DFT results

crystal, space group, system, functional, remark, result
monoclinic HfO2, "P2_1/c, monoclinic", interstitial Cu atom, r2SCAN with HSE06 band edges, a lower state may be missing; such peaks were too low in GaN, emission peak if radiative (electron capture at charge +2) 2.10 eV
amorphous In-Zn oxide (In:Zn = 1:1), -, "Zn atom (bonded to 4 O; 2.53 Å from the defect) at interstitial H (charge -1; as a hydroxyl; nearest metals Zn at 2.5 Å, Zn at 2.6 Å, Zn at 2.7 Å, In at 2.8 Å and Zn at 3.0 Å)", DFT-r2SCAN, "not checked against measurements; a learned potential made the glass; it may ionize in a larger cell; metals trap two of the electrons, and in HSE06 such forms are almost never as stable as charge +1; includes a lasting rearrangement of the glass; without the cell's charged background, about 0.2 eV higher per unit of positive charge; with the core hole its sign may differ", initial-state Zn 1s binding-energy shift (relative to its element's mean in the defect-free film) -0.18 eV; initial-state Zn 1s binding-energy shift (relative to the same atom without the defect) -0.14 eV
AlN, "P6_3mc, hexagonal", "ordered alloy with Ge substituting for 1 of 8 Al atoms, wurtzite structure, neutral Al7GeN8 cell of symmetry P3m1, in tension along [0001], other stresses relaxed", DFT-r2SCAN, "run without spin, though a magnetic state lies lower at the highest stress", distance between the Ge-N neighbours that the load stretches most (at 12.5% tensile strain) 2.831 Å; distance between the Ge-N neighbours that the load stretches most (at 13.8% tensile strain) 2.944 Å; distance between the Ge-N neighbours that the load stretches most (at 14.4% tensile strain) 3.041 Å; distance between the Ge-N neighbours that the load stretches most (at 14.7% tensile strain) 3.679 Å
gas-phase dissociative electron attachment e⁻ + Zr(MeCp)2 → Zr(MeCp) + MeCp⁻, -, -, ωB97M-V//ωB97X-D3(BJ), not checked against measurements; a ground state's spin is unsure, thermochemical threshold energy at 0 K 3.28 eV
β-Si3N4, -, interstitial O atom, DD-RSH-CAM, a lower state may be missing; this method missed its lab check, lowest stable charge -2 e
amorphous InGaZnO4 (cooled at 270 K/ps), -, "Ga atom (bonded to 4 O; to 5 O without the defect; 3.95 Å from the defect) at an O vacancy holding one H (charge -1; as H on metal; the missing O was bonded to 2 In and 2 Ga; nearest metals Ga at 2.1 Å, In at 2.4 Å, Ga at 2.4 Å, In at 2.8 Å and In at 3.2 Å)", DFT-r2SCAN, "such values missed their lab check; a learned potential made the glass; it may ionize in a larger cell; metals trap two of the electrons, and in HSE06 such forms are almost never as stable as charge +1; includes a lasting rearrangement of the glass; the sign means little, as η is near 1", quadrupole coupling C_Q of ⁷¹Ga 19.3 MHz; field-gradient asymmetry η 0.95
Mo(cyclo[CCHCHCHCHCH])(C6H6) adsorbed on Mo(110) precovered with 11.4 O per nm², -, 1.75 nm² cell, RPBE//rev-vdW-DF2, "the same calculation in rev-vdW-DF2 missed its lab check on clean surfaces; the layer rearranges into a higher form than its reference, and a lower one may exist; the layer has a lower arrangement that the search missed", "formation energy (against Mo(s), CH4(g) and H2(g)) 15.84 eV"
"wurtzite AlN alloyed with Sc at 50% of cation sites, where Sc-containing and Sc-free basal cation planes alternate", -, "stress-free, Al24Sc24N48 cell", DFT-HSE06, this method missed its lab check, theoretical band gap (counting any defect levels) 4.5 eV
α-cristobalite SiO2(101) surface with 4.9 single silanols/nm², -, "etch step (*O)3SiBr + HF(g) + H2O(g) → (*O)2SiBrF + *OH + H2O(g) (HF breaking the Si-O back bond, with H2O as the proton's relay), 1.63 nm² cell", HSE06-D3(BJ)//r2SCAN+rVV10 with a CCSD(T) cluster correction, not checked against measurements; a better way to the gas may need less, desorption energy of the gaseous product 0.68 eV
amorphous In-Ga-Zn oxide (In:Ga:Zn = 5:1:6), -, "In atom (bonded to 6 O; 3.91 Å from the defect) at an O vacancy holding one H (charge +1; as H on metal; the missing O was bonded to 1 In and 3 Zn; nearest metals Zn at 1.8 Å, In at 2.1 Å, Zn at 2.4 Å, Zn at 2.4 Å and In at 3.6 Å)", DFT-r2SCAN, "such values missed their lab check, which had only other elements; a learned potential made the glass", quadrupole coupling C_Q of ¹¹⁵In 168 MHz; field-gradient asymmetry η 0.87
ZrCuGeAs, P4/nmm, r2SCAN structure, r2SCAN+SOC, -, "product ρλ of resistivity and mean free path (constant mean free path, along a) 29.4 ×10⁻¹⁶ Ω m²; product ρλ of resistivity and mean free path (constant mean free path, along c) 85.8 ×10⁻¹⁶ Ω m²; product ρλ of resistivity and mean free path (constant mean free path, from the conductivity's mean over directions) 37.7 ×10⁻¹⁶ Ω m²"
cubic In2O3, -, "complex formed by Mg at the In position and a vacancy on the O sublattice, charge +2, spin 1/2, on the In site with 6 O at a mean 2.19 Å, about C1 symmetry, nucleus: In with 6 O at 2.12 to 2.36 Å, 4.62 Å from the atom with the most spin", DD-PBE0 on HSE06 geometries, -, quadrupole coupling eQVzz/h of ¹¹⁵In -126 MHz; net spin on the atom (in its Voronoi cell) 0.000 electrons